DFT results

[r2SCAN meta-GGA] OsAgO3 in R-3c: site magnetic moment (max.) = 1.02 μ_B, μ_0M_s = 0.00 T, ferromagnetic stabilization energy relative to the lowest competing magnetic order = -181 meV per magnetic atom
[r²SCAN+U] PdNi15Mg8O24 in Cmm2: site magnetic moment (max.) = 1.67 μ_B, μ_0M_s = 0.00 T
[r2SCAN meta-GGA] Sn7Co16Fe8P in Fm-3m: site magnetic moment (max.) = 3.24 μ_B, μ_0M_s = 1.37 T, magnitude of the spin polarization at the Fermi level = 88 %, ferromagnetic stabilization energy relative to the lowest competing magnetic order = 83 meV per magnetic atom
[r²SCAN+rVV10] TaCs6O4 in C2221 (remark: the magnetic order is undecided): site magnetic moment (max.) = 0.02 μ_B, μ_0M_s = 0.01 T, magnitude of the spin polarization at the Fermi level = 12 %
[r²SCAN+rVV10] In2Mg3Ge3Te9 in P3m1 (remark: the magnetic order is undecided): site magnetic moment (max.) = 0.14 μ_B, μ_0M_s = 0.01 T, magnitude of the spin polarization at the Fermi level = 21 %
[r²SCAN+U+rVV10] TlCu3O4 in P4/mmm: site magnetic moment (max.) = 0.63 μ_B, μ_0M_s = 0.00 T, ferromagnetic stabilization energy relative to the lowest competing magnetic order = -115 meV per magnetic atom
[r2SCAN meta-GGA] V2CSb in R-3m: site magnetic moment (max.) = 0.69 μ_B, μ_0M_s = 0.00 T, magnitude of the spin polarization at the Fermi level = 0.00 %, ferromagnetic stabilization energy relative to the lowest competing magnetic order = -23 meV per magnetic atom
[r2SCAN meta-GGA] V8NaS10 in Pmm2 (remark: the magnetic order is undecided): site magnetic moment (max.) = 2.14 μ_B, μ_0M_s = 0.00 T, ferromagnetic stabilization energy relative to the lowest competing magnetic order = -120 meV per magnetic atom